- In2AlNSb2 (Cm): PBEsol ΔHf -0.1 eV per atom